Within PBEsol, Al5PAs4 (R3m) (on the lattice of Ga5PAs4) is found to have a conduction-band effective mass of 0.31 m_0. Within SevenNet-l3i5 (machine-learned potential), Fe2CoAu (P4/mmm) ((110) in-plane biaxial strain of -3%) (remark: doubtful: it relaxed to a cell whose proportions differ from the given one's by over 8%) is found to have an energy difference ΔE with respect to the unstrained lattice of 20.58 meV/atom and an average in-plane stress (tensile positive) of -8.298 GPa. Within r2SCAN, ordered Sn0.4375Ge0.125Si0.4375 (P3m1) (at a pressure of 3 GPa) is found to have a lattice parameter along the a axis of 4.126 angstrom, a lattice constant c of 27.48 angstrom, a crystallographic density Dx of 4.806 g/cc, a mean nearest-neighbor separation of 2.496 angstrom, a shortest center-to-vertex distance in the Si coordination polyhedron of 2.319 angstrom and a maximum distance from Si to its first-shell neighbors of 2.590 angstrom. Within PBE, CoRh (P4/mmm) (at 3 GPa) is found to have a net spin moment of 0.94 μB per atom. ordered Zr0.5Ti0.5N (P4/mmm) was studied in LDA, where its density of states within about 0.2 eV of the Fermi energy equals 0.405 states/eV per atom and its ⟨vF⟩ equals 7.495 10⁵ m/s. Within HSE06@PBE, a 2D sheet of WTe2 (uniaxial strain of -0.8% in the sheet plane, transverse to the shortest primitive vector) (remark: doubtful: the step to a band edge, which was taken from another method's bands, may not hold here) is found to have a computed Eg of 1.72 eV. Within AM05, CuAu-ordered In0.5Ga0.5Sb (uniaxial [110] strain of +2%) (remark: without LO-TO splitting) is found to have a highest Γ-point phonon frequency of 199 cm⁻¹. Within rigid-ion Morse (force field), SnSiO4 (P321) (remark: without LO-TO splitting) is found to have a highest Γ-point phonon frequency of 1046 cm⁻¹. Within r2SCAN, Ba2ScNbO6 (P4/mmm) (+0.5% uniaxial strain along [110]) is found to have a computed Eg of 0.89 eV. Within PBEsol, baddeleyite-type TiO2 ((010) in-plane biaxial strain of -0.5%) (remark: doubtful) is found to have a directional harmonic mean hole mass ⟨1/mh*⟩⁻¹ of 1.591 m_0. As measured, unstrained TiO2 (anatase, I41/amd) has a hole mass of 0.8 m_e. Within rSCAN, ordered Ta0.5Nb0.5As0.5P0.5 (Imm2) ((001) in-plane biaxial strain of +2.4%) (remark: doubtful) is found to have a ⟨vF⟩ of 3.330 10⁵ m/s. ordered Cd0.5Hg0.5S0.5Te0.5 (Pmm2) ((001) in-plane biaxial strain of +1%) was studied in PBE, where its maximum distance from S to its first-shell neighbors equals 2.658 angstrom and its relative change in the (001) interplanar spacing equals -1.447 %.